PBEsol+SOC predicts that Cs1 Eu1 Te2 (P6_3/mmc) (-2.4% uniaxial strain along [0001]) has a theoretical bandgap of 0.00 eV.
EAM (force field) gives Ta5W3 (P4/mmm) (-2.4% uniaxial strain along [001]) an energy difference ΔE with respect to the unstrained lattice of 6.240 meV per atom and a uniaxial stress (tension positive) of -4.786 GPa.